Q: What does r²SCAN give for La4S3 [Cmmm]?
A: The ρ is 5.36 g/cm³, the energy relative to competing phases is 57 meV per atom, the cohesive energy is 5.54 eV atom⁻¹ and the electronic density of states at the Fermi level N(E$_F$) is 0.55 per eV per atom.